crystal & space group & method & states at the Fermi level [per eV per atom] \\
\hline
Pd12In3Ge & P4/mmm & r2SCAN & 0.67 \\
V2MoRu & Fm-3m & r2SCAN & 0.34 \\
Sr3Pt4Ga2 & C2/m & r2SCAN & 0.34 \\
Hf3ZnIn2 & P4/mmm & r2SCAN & 0.54 \\
FeNiAs4 & P2/m & r2SCAN & 0.18 \\
Nb14RuPd & Cmmm & r2SCAN & 0.92 \\
ScHf3Pt4 & Pm & r2SCAN & 0.74 \\
Ce3O3S2 & Pnma & r2SCAN & 0.90 \\
Sr3Ga4Sn4 & Immm & r2SCAN & 0.32 \\
Sc6Sn2CN & P4/mmm & r2SCAN & 0.54 \\
Cs2CdF5 & P4/mmm & r2SCAN & 0.34 \\
Sr2Zn6Ge3 & P-62m & r2SCAN & 0.19 \\
Nb2Te & C2/m & r2SCAN & 0.51 \\
MnCoGe & P-62m & r2SCAN & 0.43 \\
Sr4PdPt & I41/amd & r2SCAN & 0.14 \\
Ba3Sr6Ag & P21/m & r2SCAN & 0.79 \\
K2Th2PuTe6 & C2/m & r²SCAN+rVV10 & 0.48 \\
V & Im-3m & r2SCAN & 1.67 \\
Na3U2HfN6 & C2/m & r2SCAN & 0.12 \\
La2Au3Ge5 & Ibam & r2SCAN & 0.29 \\
Ca2Ir3CuGe4 & P-4m2 & r2SCAN & 0.52 \\
Ag3AuZn3 & Cmmm & r2SCAN & 0.26 \\
SrAu3Zn2 & P6/mmm & r2SCAN & 0.33 \\
CaAu2Ga5 & C2/m & r2SCAN & 0.34 \\